Computed values

Task: estimate the rev-vdW-DF2 result for Na2MoO4 [Fd-3m].
Answer: hole effective mass (harmonic mean over directions) 6.030 mₑ

Task: estimate the vdW-DF2 result for MgZrO3 [Cm] (remark: doubtful).
Answer: hole effective mass (harmonic mean over directions) 4.059 mₑ

Task: estimate the RPBE result for ordered Ge0.25Si0.75O2 [C2] (-1% biaxial strain in the (001) plane).
Answer: hole effective mass (harmonic mean over directions) 2.422 mₑ

Q: What does GLLB-SC give for Si2CGe [I-42d] (+1% biaxial strain in the (001) plane)?
A: The hole effective mass (harmonic mean over directions) is 0.559 mₑ.

Q: What does DFT (PBEsol) give for ordered Rb0.4K0.6Cl [C2/m] (remark: doubtful)?
A: The hole effective mass (harmonic mean over directions) is 1.352 mₑ.

Task: estimate the DFT (PBEsol) result for HfZr2TiSe8 [Amm2] (remark: doubtful: the gap is so narrow that the bands may be inverted).
Answer: hole effective mass (harmonic mean over directions) 0.240 mₑ

Task: estimate the DFT (PBE) result for 3C-SiC [F-43m] (-1.5% biaxial strain in the (111) plane).
Answer: hole effective mass (harmonic mean over directions) 0.509 mₑ, ΔE vs. the undeformed cell 9.025 meV per atom and average of the two in-plane principal stresses (tension taken as positive) -9.197 GPa
Measurements on unstrained SiC (3C, F-43m) find a hole mass of 0.45 m_e.

Task: estimate the DFT (PBEsol) result for Sn3As4 [P-43m].
Answer: hole effective mass (harmonic mean over directions) 0.389 mₑ

Task: estimate the DFT (PBEsol) result for Ga6NP5 [C222].
Answer: hole effective mass (harmonic mean over directions) 0.205 mₑ

Q: What does r2SCAN meta-GGA give for Ga2InScO6 [R3] (remark: doubtful)?
A: The hole effective mass (harmonic mean over directions) is 1.946 mₑ.

Q: What does DFT (PBEsol) give for a 2D form of PtSe2 (+1% uniaxial strain in its plane, at right angles to a shortest lattice vector) (remark: doubtful)?
A: The hole effective mass (harmonic mean over directions) is 0.685 mₑ.

Task: estimate the WC result for MgTiO3 [R3m].
Answer: hole effective mass (harmonic mean over directions) 1.421 mₑ

Task: estimate the r2SCAN meta-GGA result for BaTi2O5 [C2] (-1.2% biaxial strain in the (100) plane).
Answer: hole effective mass (harmonic mean over directions) 2.580 mₑ

Q: What does WC give for PbTi2Li4SiO10 [P-4m2]?
A: The hole effective mass (harmonic mean over directions) is 1.622 mₑ.

Task: estimate the DFT (PBEsol) result for Li5F3Cl2 [R-3m] (at 6 GPa).
Answer: hole effective mass (harmonic mean over directions) 0.783 mₑ

Q: What does DFT (PBE) give for GaScO3 [R3c] (-3% uniaxial strain along [0001], other dimensions held) (remark: doubtful)?
A: The hole effective mass (harmonic mean over directions) is 2.001 mₑ.